Computed values

Calculations on an Ir-for-Mo substitution in Mg1 Mo1 N2 (P6$_{3}$/mmc) (on 1 of 8 sublattice sites) with r²SCAN yield a computed energy gap between occupied and unoccupied states of 0.000 eV.
With LDA, we obtain for an Ag7 Pd2(10$\bar{1}$0) slab (P$\bar{3}$1m) (film thickness 17.0 Å) (remark: doubtful: it includes the strain energy of another functional's geometry) an E$_{surf}$ of 1.7 J/m^2.
With HSE, we obtain for a neutral Ta vacancy defect (site 2 of 7) in ordered Ta$_{0.8125}$Nb$_{0.1875}$ (Amm2) (cell size N$_{atoms}$ = 32) (remark: doubtful) an electronic density of states near the Fermi level (within about 0.4 eV) of 0.965 states/eV per atom.
With HSE, we obtain for a Ni1 Si1 Ta1(10$\bar{1}$0) slab (P$\bar{6}$2m) (film thickness 15.9 Å) a computed energy gap of 0.0 eV.
With EAM (force field), we obtain for Co1 Cu4 Ni1 (Cm) a K$_{0}$ of 132 GPa.
With r²SCAN+SOC, we obtain for a C1 Y3(11$\bar{2}$0) slab (R$\bar{3}$m) (film thickness 3.5 Å) a workfunction of 2.5 eV.
With GGA-PBEsol, we obtain for Pd1 Sb1 Sr1 (I4$_{1}$md) an electronic density of states near the Fermi level (within about 0.4 eV) of 0.441 states/eV per atom.
Calculations on Pd1 Sn1 Te4 (P2$_{1}$/c) with GGA-PBEsol yield an electronic density of states near the Fermi level (within about 0.4 eV) of 0.540 states/eV per atom.
With HISS, we obtain for Ge2 Mn1 Sc2 (P4/mbm) (remark: not the ground state) a computed energy gap of 0.0 eV.
Calculations on a Ba1 F6 Re1(11$\bar{2}$0) slab (R$\bar{3}$m) (film thickness 3.7 Å) with HSE yield an ionization potential (IP) of 6.6 eV.
With HSE, we obtain for a neutral Zn antisite on the Sb site (4-fold site) in Ca3 Cu2 Sb4 Zn2 (P$\bar{3}$m1) (44-site supercell, all Δμ = 0 relative to the elemental phases) (remark: doubtful: it includes the strain energy of another functional's geometry) a defect formation enthalpy ΔH$_{f}$ of 2.3 eV.
Calculations on a Ca1 O8 Ti2 W1(100) slab (C2/m) (film thickness 10.5 Å) with HISS yield a computed energy gap of 3.9 eV.
Calculations on a neutral N vacancy (site 4 of 6) in Ga4N3As (Pm) (32-atom cell) with r²SCAN yield an electronic density of states near the Fermi level (within about 0.4 eV) of 0.108 states/eV per atom.
With r²SCAN, we obtain for a sheet of ZrMo2Se4Te2 (remark: doubtful) a workfunction of 4.9 eV.
With PBEsol+D3, we obtain for a Br2 Ca3 O4 Si1(010) slab (P$\bar{1}$) (film thickness 14.6 Å) (remark: doubtful: it includes the strain energy of another functional's geometry) an E$_{surf}$ of 0.7 J/m^2.
With GGA-PBEsol, we obtain for a Pb-for-Ga substitution (12-fold site) in Ga5 Mn1 Zr1 (P4/mmm) (on 1 of 20 sublattice sites) an a of 4.130 Å, a lattice constant c of 6.715 Å, an avg. dopant–NN distance (12 neighbors) of 3.014 Å and a change in average atomic volume of 2.515 %.